DFT results

compound & space group & functional & result & experimental value \\
\hline
CsCuF$_4$ & I4/mcm, no. 140 & r2SCAN+rVV10 & crystal density 4.06 g/cm^3; energy relative to competing phases 85 meV per atom; atomisation energy per atom 3.57 eV atom⁻¹ & - \\
NbMo$_2$O$_6$ & P4$_2$/mnm, no. 136 & DFT (PBEsol) & crystal density 6.28 g/cm^3; DOS at E$_F$ 0.37 per eV per atom & - \\
Sr5Mn5Zn4Ge10 & I-4 & r2SCAN meta-GGA & crystal density 5.60 g/cm^3; energy relative to competing phases 41 meV per atom; atomisation energy per atom 3.35 eV atom⁻¹; DOS at E$_F$ 0.37 per eV per atom & - \\
SrPdF$_4$ & I4/mcm, no. 140 & r2SCAN+rVV10 & crystal density 5.03 g/cm^3; energy relative to competing phases -3 meV per atom; atomisation energy per atom 4.51 eV atom⁻¹ & density 4.97 g/cm³ (KBrF4 type, pycnometry) \\
Li8SnSi & C2/m & r2SCAN meta-GGA & crystal density 2.01 g/cm^3; energy relative to competing phases 26 meV per atom; atomisation energy per atom 2.35 eV atom⁻¹; DOS at E$_F$ 0.18 per eV per atom & - \\
Li2ThTeO6 & P21 & r2SCAN meta-GGA & crystal density 6.11 g/cm^3; energy relative to competing phases 55 meV per atom; atomisation energy per atom 5.22 eV atom⁻¹ & - \\
CsKTl$_2$Cl$_4$ & I4/mmm, no. 139 & r2SCAN meta-GGA & crystal density 5.01 g/cm^3; energy relative to competing phases 38 meV per atom; atomisation energy per atom 3.03 eV atom⁻¹ & - \\
CsRbO & Pmmn, no. 59 & r2SCAN+rVV10 & crystal density 4.50 g/cm^3; atomisation energy per atom 2.61 eV atom⁻¹ & - \\
Mg$_3$Au & P6$_3$/mmc, no. 194 & DFT (PBE) & crystal density 5.46 g/cm^3; energy relative to competing phases 19 meV per atom; atomisation energy per atom 2.29 eV atom⁻¹; DOS at E$_F$ 0.30 per eV per atom & - \\
SbAs$_2$S$_3$I$_3$ & P2$_1$, no. 4 & r2SCAN+D4 & crystal density 4.36 g/cm^3 & - \\
NaHfI$_5$ & Fddd, no. 70 & r2SCAN meta-GGA & crystal density 4.65 g/cm^3; energy relative to competing phases 10 meV per atom; atomisation energy per atom 3.13 eV atom⁻¹ & - \\
CsFe(OH)F$_3$ & Pnma, no. 62 & r2SCAN meta-GGA & crystal density 4.38 g/cm^3; energy relative to competing phases 7 meV per atom; atomisation energy per atom 4.22 eV atom⁻¹ & - \\
Co$_4$F$_{15}$ & P1, no. 1 & r2SCAN+U & crystal density 3.16 g/cm^3; energy relative to competing phases 85 meV per atom & - \\
K$_3$V$_7$O$_{16}$ & Cm, no. 8 & r2SCAN+U & crystal density 2.49 g/cm^3; energy relative to competing phases 66 meV per atom & - \\
LaAsO$_3$ & Pnma, no. 62 & r2SCAN+rVV10 & crystal density 6.21 g/cm^3; energy relative to competing phases -59 meV per atom; atomisation energy per atom 5.89 eV atom⁻¹ & - \\
Mn$_2$Ni$_2$AsP & P$\bar{4}$m2, no. 115 & r2SCAN meta-GGA & crystal density 6.56 g/cm^3; energy relative to competing phases 84 meV per atom; atomisation energy per atom 4.11 eV atom⁻¹; DOS at E$_F$ 0.27 per eV per atom & - \\
MgMnTiVO$_6$ & P1, no. 1 & r2SCAN meta-GGA & crystal density 4.42 g/cm^3; energy relative to competing phases 12 meV per atom; atomisation energy per atom 5.94 eV atom⁻¹ & - \\
NaFeBO$_3$ & P6$_3$/m, no. 176 & r2SCAN+U & crystal density 3.25 g/cm^3; energy relative to competing phases 21 meV per atom & - \\
SmSbTe & P4/nmm, no. 129 & DFT (PBEsol) & crystal density 7.90 g/cm^3; DOS at E$_F$ 0.23 per eV per atom & - \\
SrZrF$_6$ & Pmn2$_1$, no. 31 & r2SCAN meta-GGA & crystal density 4.68 g/cm^3; energy relative to competing phases 11 meV per atom; atomisation energy per atom 5.75 eV atom⁻¹ & - \\
Be$_2$CoBO$_3$F$_3$ & Cm, no. 8 & r2SCAN+U+rVV10 & crystal density 3.69 g/cm^3; energy relative to competing phases 141 meV per atom & - \\
LaZn3 & Cmcm & DFT (PBE) & crystal density 6.47 g/cm^3; energy relative to competing phases 17 meV per atom; atomisation energy per atom 2.22 eV atom⁻¹; DOS at E$_F$ 0.99 per eV per atom & - \\
MgZnSe2 & I-42d & r2SCAN meta-GGA & crystal density 4.20 g/cm^3; energy relative to competing phases 14 meV per atom; atomisation energy per atom 3.21 eV atom⁻¹ & - \\
WFeCo4Ga2 & I41/amd & r2SCAN meta-GGA & crystal density 10.59 g/cm^3; energy relative to competing phases 21 meV per atom; atomisation energy per atom 4.80 eV atom⁻¹; DOS at E$_F$ 0.36 per eV per atom & - \\